| crystal | space group | system | functional | remark | conduction-band effective mass [mₑ] |
|---|---|---|---|---|---|
| β-Zn2P2O7 | C2/m | - | DFT-PBEsol | - | 0.41 |
| C2H8MgN2O4S2 | P21/c | at 8 GPa | rVV10 | - | 1.16 |
| C5H9NO3S | P1 | - | MVS | - | 3.15 |
| Ca3La3As2PS3 | Cm | - | DFT-HSE06 | doubtful | 0.33 |
| Sr2CaSe3 | Cmcm | +2.25% shear strain between [001] and [010] | DFT-r2SCAN | doubtful | 0.55 |
| Li4H16PN3C4O12 | P1 | - | rVV10 | doubtful: it relaxed to a cell whose proportions differ from the given one's by over 8% | 3.70 |
| Ga4Al3P6As | R3m | on the lattice of In4Al3P6As | DFT-PBEsol | - | 0.07 |
| K2SnAs2 | Ibam | +0.8% uniaxial strain along [010] | DFT-r2SCAN | doubtful | 0.19 |
| K3Li2Nb5O15 | P4/mbm | -1.5% biaxial strain in the (110) plane | DFT-HSE06 | - | 0.51 |
| CH3PbNO | Pnma | - | DFT-PBEsol | - | 1.19 |
| Ga2S3 | Cm | - | GLLB-SC | - | 0.38 |
| Na2UO4 | Pbam | - | DFT (LDA) | doubtful | 7.84 |
| C12H6N2O2S | P21/c | at 2 GPa | rVV10 | doubtful: the cell isn't fully relaxed | 3.71 |
| CdI2-type HfS2 | - | - | TASK | - | 0.63 |
| ScCuSe2 | R-3m | - | HSE03 | - | 0.70 |
| C2H8FN4O4P | Cc | -1% uniaxial strain along [001] | r²SCAN+D3(BJ) | doubtful | 3.38 |